[LAK on r2SCAN geometries] amorphous InGaZnO4 of low density (4.75 g/cm³), In atom (bonded to 4 O; 2.60 Å from the defect) at interstitial H (charge +1; as a hydroxyl; nearest metals In at 2.5 Å, In at 2.6 Å, In at 2.7 Å, Zn at 2.9 Å and Ga at 3.2 Å) (remark: such values missed their lab check, which had only other elements; a learned potential made the glass): quadrupole coupling C_Q of ¹¹⁵In = 323 MHz